Calculated properties

compound & system & method & remark & result \\
\hline
substitutional Ir on the W site in amorphous W$_4$N & site-averaged & r2SCAN & not checked against measurements; a learned potential made the glass; other atoms move most in some hops; sites were chosen for an easy hop of the host's atom & barrier to hop into a neighbouring W vacancy 0.86 eV \\
missing O atom near the interface of amorphous HfO$_2$ with amorphous In$_3$GaZn$_2$O$_8$ & 1.2 Å into the amorphous HfO2 from interface 2, total charge +1, reaction: H in the O vacancy → the vacancy + H on a nearby anion & r²SCAN + harmonic transition-state theory & one path at one site in one model; the products have a lower arrangement; only H's modes are counted; no tunnelling; not checked against measurements & kinetic isotope effect on the reverse rate, hydrogen over deuterium (at 125 °C) 3.8; kinetic isotope effect on the reverse rate, hydrogen over deuterium (at 400 °C) 2.3 \\